HgPtO2 (R-3m)
functional: r2SCAN
mean Bader charge on mercury atoms: 0.15 e
mean Bader charge on platinum atoms: 1.52 e
mean Bader charge on oxygen atoms: -0.83 e

Y8AsP4S3 (R-3m)
functional: r2SCAN
mean Bader charge on yttrium atoms: 1.82 e
mean Bader charge on arsenic atoms: -1.89 e
mean Bader charge on phosphorus atoms: -1.99 e
mean Bader charge on sulfur atoms: -1.57 e

Sr2MgIr3As4 (P-4m2)
functional: r2SCAN
mean Bader charge on strontium atoms: 1.40 e
mean Bader charge on magnesium atoms: 1.61 e
mean Bader charge on iridium atoms: -0.83 e
mean Bader charge on arsenic atoms: -0.48 e

monoclinic Ba₆PS₂I₃ (#12)
functional: r2SCAN+rVV10
mean Bader charge on barium atoms: 1.30 e
mean Bader charge on phosphorus atoms: -1.99 e
mean Bader charge on sulfur atoms: -1.56 e
mean Bader charge on iodine atoms: -0.89 e

tetragonal LaFeTh₂N₅ (#140)
functional: r2SCAN
mean Bader charge on lanthanum atoms: 1.95 e
mean Bader charge on iron atoms: 1.34 e
mean Bader charge on thorium atoms: 2.38 e
mean Bader charge on nitrogen atoms: -1.61 e

C14H12N4O3S (P21)
functional: r2SCAN+rVV10
mean Bader charge on carbon atoms: 0.21 e
mean Bader charge on hydrogen atoms: 0.12 e
mean Bader charge on oxygen atoms: -0.77 e
mean Bader charge on nitrogen atoms: -0.86 e
mean Bader charge on sulfur atoms: 1.39 e

monoclinic EuMnI₄ (#10)
functional: r2SCAN+U+rVV10
mean Bader charge on europium atoms: 1.46 e
mean Bader charge on manganese atoms: 1.22 e
mean Bader charge on iodine atoms: -0.67 e

monoclinic C₇H₈BiBr₃Te (#14)
functional: r2SCAN+rVV10
mean Bader charge on bismuth atoms: 1.34 e
mean Bader charge on carbon atoms: -0.13 e
mean Bader charge on hydrogen atoms: 0.08 e
mean Bader charge on tellurium atoms: 0.67 e
mean Bader charge on bromine atoms: -0.56 e

WO(P2O7) (Pnma)
functional: r2SCAN
mean Bader charge on tungsten atoms: 3.20 e
mean Bader charge on phosphorus atoms: 3.89 e
mean Bader charge on oxygen atoms: -1.37 e

rhombohedral NaCeS₂ (#166)
functional: r2SCAN
mean Bader charge on sodium atoms: 0.87 e
mean Bader charge on cerium atoms: 1.88 e
mean Bader charge on sulfur atoms: -1.37 e

tetragonal YHf₃Pd₁₂ (#123)
functional: r2SCAN
mean Bader charge on yttrium atoms: 1.72 e
mean Bader charge on hafnium atoms: 1.84 e
mean Bader charge on palladium atoms: -0.60 e

hexagonal Ti₁₀In₃Sb₃ (#189)
functional: r2SCAN
mean Bader charge on titanium atoms: 1.00 e
mean Bader charge on indium atoms: -1.55 e
mean Bader charge on antimony atoms: -1.77 e

tetragonal CrPt₆Al (#123)
functional: r2SCAN
mean Bader charge on chromium atoms: 1.18 e
mean Bader charge on platinum atoms: -0.56 e
mean Bader charge on aluminum atoms: 2.18 e

tetragonal CuAgZn₅ (#123)
functional: r2SCAN
mean Bader charge on copper atoms: -0.35 e
mean Bader charge on silver atoms: -0.30 e
mean Bader charge on zinc atoms: 0.13 e

CaRh3Sn2 (P6/mmm)
functional: r2SCAN
mean Bader charge on calcium atoms: 1.47 e
mean Bader charge on rhodium atoms: -0.76 e
mean Bader charge on tin atoms: 0.40 e

rhombohedral NpBr₂F (#160)
functional: r2SCAN+rVV10
mean Bader charge on neptunium atoms: 2.13 e
mean Bader charge on bromine atoms: -0.66 e
mean Bader charge on fluorine atoms: -0.81 e